- SrPdCd2 (space group #63): r2SCAN meta-GGA shear modulus 20 GPa, Young's modulus 53 GPa
- V3WSb4O20 (space group #3): r2SCAN+rVV10 net moment 0.00 μB per atom
- HfCuSiAs (space group P4/nmm), (103) surface: r2SCAN+rVV10 work function 4.39 eV
- CaTeO3 (space group #4): r2SCAN+rVV10 energy of formation -2.16 eV per atom [expt.: CaTeO3 (phase not stated): formation enthalpy -1123 kJ/mol]
- GdFeB4 (space group Pbam): r2SCAN meta-GGA Young's modulus 415 GPa
- CuAu2AsS4 (space group #121): HSE06 hybrid DFT volume 20.9 Å³ per atom
- Heusler MgNi2In (space group Fm-3m), (110) surface, no spin: r2SCAN meta-GGA surface energy 1.25 J/m²
- V2IrB2 (space group #58): DFT (PBEsol) density 10.50 g/cm³, energy above competing phases 47 meV/atom, states at Fermi level 0.55 per eV per atom
- NbSe2 (space group #194): vdW-DF-cx net moment 0.00 μB per atom
- CoMnAs2O6 (space group #15): r2SCAN+U shear modulus 36 GPa, Young's modulus 89 GPa
- Sr-åkermanite (Sr2MgSi2O7) (space group #113): r2SCAN meta-GGA density 3.68 g/cm³, energy above competing phases -18 meV/atom, cohesive energy 6.12 eV/atom
- Pb3Ge(210) surface (space group #115): r2SCAN+rVV10 work function 3.85 eV
- full-Heusler Ru2VGe: r2SCAN meta-GGA density 10.10 g/cm³, energy above competing phases -76 meV/atom, cohesive energy 5.71 eV/atom, states at Fermi level 0.65 per eV per atom
- FeNiSi (space group #62), neutral nickel monovacancy, Ni-rich: r2SCAN meta-GGA defect formation energy 1.65 eV
- MgO2 (space group #205): r2SCAN meta-GGA static permittivity 6.3
- CaPtIn2(010) surface (space group #63): r2SCAN meta-GGA surface energy 0.82 J/m²
- LaTiGe (space group #129): r2SCAN meta-GGA volume 23.9 Å³ per atom
- Ba3In3Al2 (space group Cmcm): r2SCAN meta-GGA energy of formation -0.48 eV per atom
- fluoroperovskite CsCaF3: HSE06 hybrid DFT theoretical least direct gap 9.35 eV
- Ta2GaN (space group #194): DFT (PBEsol) theoretical band gap 0.00 eV
- Y2GeI2 (space group #166): HSE06+D3 energy of formation -1.45 eV per atom
- HgGa4As4Se(11-20) surface (space group #160): r2SCAN meta-GGA surface energy 0.55 J/m²
- Ba4Nb2O9 (space group #150): HSE06 hybrid DFT theoretical least direct gap 5.33 eV, theoretical band gap with spin-orbit coupling 5.25 eV, density 5.66 g/cm³, energy above competing phases -43 meV/atom
- Eu3Tl2 (space group #15): r2SCAN+rVV10 shear modulus 13 GPa, Young's modulus 35 GPa